Calculations on CdZn5S5Se in P3m1 with r2SCAN (remark: without LO-TO splitting) yield a maximum zone-center phonon frequency (no LO-TO splitting) of 344 1/cm.

Calculations on Ti3Ge5As in C2 with r2SCAN yield an average Ti-site bond length (10 nearest neighbors) of 2.773 angstrom.